BaSr2FeO5, (010)-oriented slab, thickness: approx. 12 Å, indexing: ordered cell; DFT-r2SCAN (remark: doubtful); electron work function: 3.76 eV
zeta-Nb2O5, nickel atom occupying a niobium lattice site, 1/8 substitution; DFT-PBEsol; calculated electronic gap between occupied and empty levels: 0.328 eV
Au3Ag2In3 (#193); DFT-HSE06; D(E) averaged from about 0.4 eV below to about 0.4 eV above EF: 0.230 states/eV per atom
KO (#64), (110)-oriented surface, 9.6 Å slab; r2SCAN+D3(BJ)-ATM; valence band maximum below the vacuum level: 2.47 eV
Ca3NbN3 (Cmcm); DFT-PBEsol; calculated largest eigenvalue gap in the neighborhood of the Fermi level: 0.479 eV; calculated electronic gap between occupied and empty levels: 0.479 eV
Hf3TaNb2C6 (#12); HSE12s; calculated band gap: 0.00 eV
CaY2In9 (#123), magnesium atom occupying an indium lattice site (site 1 of 4), 1/18 substitution; DFT-HSE06; D(E) averaged from about 0.4 eV below to about 0.4 eV above EF: 0.370 states/eV per atom
Pt3TeSe2S3 (Cm); r2SCAN+D3(BJ); theoretical density: 8.791 g/cm^3; mean nearest-neighbour distance: 2.449 angstrom; lattice parameter along the a axis: 12.07 angstrom; lattice constant b: 3.696 angstrom; cell parameter along the c axis: 8.258 angstrom; lattice parameter β (conventional cell): 97.24 °